Simulation summary

We ran EAM (force field) on orthorhombic Co4PdNi (Amm2) and found that its volume is 11.8 Å³ per atom.